DFT results

PBEsol on HSE06 geometries predicts that a cadmium-for-aluminum substitution in α-Al2O3 (space group R-3c, #167) (charge 0, spin 1/2, about C1 symmetry, nucleus: O with 3 Al at 1.83 to 1.97 Å and 1 Cd at 2.03 Å, 4.11 Å from the atom with the most spin) has an isotropic ¹⁷O hyperfine constant A_iso of -17.0 MHz, an electron–nuclear dipolar coupling constant T for ¹⁷O (A∥ = A_iso + 2T) of -30.1 MHz, an e²qQ/h for ¹⁷O of -3.66 MHz and an atomic spin population (Voronoi partitioning) of 0.181 electrons.
PBEsol on HSE06 geometries gives a barium–copper defect pair (Ba_Hf–Cu_i) in monoclinic HfO2 (space group P21/c, #14) (charge +1, spin 1, about C1 symmetry, nucleus: O with 1 Cu at 1.90 Å, 2 Hf at 2.02 to 2.14 Å and 1 Ba at 2.44 Å, 1.9 Å from the atom with the most spin) an isotropic ¹⁷O hyperfine constant A_iso of -16.9 MHz, an electron–nuclear dipolar coupling constant T for ¹⁷O (A∥ = A_iso + 2T) of -8.75 MHz, an e²qQ/h for ¹⁷O of -4.64 MHz and an atomic spin population (Voronoi partitioning) of 0.108 electrons.
HSE06 predicts that an aluminum–yttrium defect pair (Al_Zr–Y_Zr) in monoclinic ZrO2 (space group P21/c, #14) (charge -1, spin 1/2, about C1 symmetry, nucleus: O with 3 Zr at 2.11 to 2.17 Å and 1 O at 2.18 Å, 2.18 Å from the atom with the most spin) (remark: this charge is never the stable one) has an isotropic ¹⁷O hyperfine constant A_iso of -69.2 MHz, an electron–nuclear dipolar coupling constant T for ¹⁷O (A∥ = A_iso + 2T) of -67.2 MHz, an e²qQ/h for ¹⁷O of -5.70 MHz, a quadrupole asymmetry parameter of 0.24, an atomic spin population (Voronoi partitioning) of 0.408 electrons and an atomic s spin population ρs (PAW sphere) of 0.011 electrons.